| formula | space group | system | theory | remark | ω_max(Γ) [cm⁻¹] |
|---|---|---|---|---|---|
| niobium rhodium antimonide NbRhSb | F4̄3m | - | DFT-r2SCAN | without LO-TO splitting | 210 |
| zirconium tin sulfide Zr₂Sn₃S₁₀ | P3̄m1 | - | rVV10 | without LO-TO splitting | 334 |
| Zr₂NbCo₂ intermetallic | Immm | (001) biaxial strain, ε = +2.4% | DFT-r2SCAN | without LO-TO splitting | 225 |
| YHBrI | P6₃mc | - | PET-MAD-S 1.6+D3(BJ) (machine-learned potential) | without LO-TO splitting | 1018 |
| In₄Bi intermetallic | P3̄m1 | - | HISS | without LO-TO splitting | 109 |
| AuAlS2 | I-42d | - | WC | without LO-TO splitting | 439 |
| Ru2Ge | Fm-3m | - | DFT-PBEsol | without LO-TO splitting | 281 |
| Pt5Cd | C2/m | on the lattice of Pt5Zn | DFT-PBEsol | without LO-TO splitting | 228 |
| Sc₃VRu₄ intermetallic | P4/mmm | - | DFT-PBEsol | without LO-TO splitting | 338 |
| CdZnGaAl₂ intermetallic | I4mm | - | DFT-PBEsol | without LO-TO splitting | 300 |
| Li₂Na₂Cs₄TeSe₃ | Fmm2 | - | DFT-r2SCAN | without LO-TO splitting | 282 |
| CaPdZn | Imma | - | PET-OMat-S (machine-learned potential) | without LO-TO splitting | 203 |